Formula; System; Functional; Remark; Mo–F distance between the reacting atoms in the transition state [Å]; Mo–Ti distance between the reacting atoms in the transition state [Å]; F–Ti distance between the reacting atoms in the transition state [Å]
bare TiN(100) surface; "reaction MoOF4 → MoOF3* + F* at a full inhibitor layer of aniline (bound by aniline → C6H6N* + ½ H2; 4.5 per nm²), 1.78 nm² supercell"; r2SCAN+rVV10; the inhibitors move aside, over an unknown barrier; 2.56; 3.21; 2.00